DFT results

sX-LDA predicts that Cr2AlInSe6 (Cm) (ferromagnetic (001) sheets with alternating magnetization) has a net moment of 0.00 μB per atom.